DFT results

La2PdZn3Ga4 (P-4m2); DFT-r2SCAN; D(EF): 0.38 per eV per atom
HfTiZn (I4mm); DFT-r2SCAN; D(EF): 0.82 per eV per atom
In8Ga (I4/mmm); DFT-r2SCAN; D(EF): 0.38 per eV per atom
B31 manganese phosphide; DFT-r2SCAN; D(EF): 0.47 per eV per atom
Y3Pt2 (P4/mbm); DFT-r2SCAN; D(EF): 0.54 per eV per atom
MgAg2Al (P4/mmm); DFT-r2SCAN; D(EF): 0.21 per eV per atom
Y3Mg3Rh2Ag (P-62m); DFT-r2SCAN; D(EF): 0.65 per eV per atom
La3Pt2Zn2Ge4 (Immm); DFT-r2SCAN; D(EF): 0.38 per eV per atom